Calculated properties

compound, system, method, remark, Arrhenius activation energy of molecular desorption (250 °C) [eV], log10 of the rate constant of molecular desorption in s⁻¹ (150 °C), log10 of the rate constant of molecular desorption in s⁻¹ (250 °C), log10 of the rate constant of molecular desorption in s⁻¹ (350 °C), log10 of the rate constant of molecular desorption in s⁻¹ (450 °C)
amorphous SiO2 with 4.1 Si-CH3 per nm², "butanethiol adsorbed, 1.45 nm² cell", transition-state theory on HSE06-D3(BJ)//r2SCAN+rVV10, not checked against measurements; one patch of a glass that a learned potential made; the slab may have a lower form, 0.60, 9.6, 11.0, 11.9, 12.6